Computed values

Crystal  System  Theory  Shortest bond from adsorbate O to surface In [Å]  Largest change in O-H bond length on adsorption [Å]
H2O adsorbed on bare InP(110)  coverage 0.68 per nm², intact  r2SCAN+rVV10  2.35  0.017